Calculated properties

We ran r²SCAN+rVV10 on Y2Ni2I (Cmcm) (remark: the magnetic order is undecided) and found that its maximum atomic magnetic moment μ_max is 0.12 Bohr magnetons, its magnetization is 0.00 T, its absolute value of the spin polarization at EF is 0.0 % and its energy of the lowest non-ferromagnetic order relative to the ferromagnetic state is 0.0 meV per magnetic atom.
When triclinic CrCoF6 (P-1) is calculated with r²SCAN+U, the maximum atomic magnetic moment μ_max is 3.14 Bohr magnetons, the magnetization is 0.13 T and the energy of the lowest non-ferromagnetic order relative to the ferromagnetic state is -72 meV per magnetic atom.